Computed values

Formula  System  Functional  Remark  ⁶⁷Zn quadrupole coupling constant (C_Q) [MHz]
amorphous InGaZnO4 with a low mass density of 5.24 g cm⁻³  Zn atom (bonded to 4 O; to 5 O without the defect; 2.24 Å from the defect) at an O vacancy (charge 0; the missing O was bonded to 2 In and 1 Zn; nearest metals In at 1.6 Å, In at 1.7 Å, Zn at 2.2 Å, Ga at 3.2 Å and Zn at 3.3 Å)  LAK on r2SCAN geometries  such values missed their lab check; a learned potential made the glass  26.0